Mn on In's site in zinc-blende InP [F-43m] (charge -1, spin 5/2, about Td symmetry, nucleus: In with 4 P at 2.55 to 2.56 Å, 7.22 Å from the atom with the most spin, mean of 12 alike) was studied in r²SCAN on HSE06 geometries (remark: the isotropic part lacks core polarization; in a test radical the isotropic part was over 25% off the all-electron value), where its A_iso(¹¹⁵In) equals 1.29 MHz and its ¹¹⁵In anisotropic HF coupling A_aniso (A∥ = A_iso + 2A_aniso) equals 0.04 MHz.

One impact of a neutral 25 eV Ar atom on surface-fluorinated monoclinic HfO2(-111) (F areal density 18.3 nm⁻²) (incident along the normal, on a line that passes 1.88 Å from F 1.8 Å above the top and 1.18 Å from F 1.2 Å above the top, slab at 0 K) was studied in r²SCAN molecular dynamics (remark: not checked against measurements; the total energy wasn't well conserved; one trajectory, not a mean), where its final translational energy E_f of scattered Ar equals 1.07 eV and its E_f/E_i of the scattered Ar equals 4.3 %.